O substituting for C (next to 6 W) in Ti2W3C2N3 (P3m1) (1 in 8) was studied in r2SCAN+rVV10 (remark: doubtful: it includes the strain energy of another functional's geometry), where its energy of substitution equals 0.64 eV.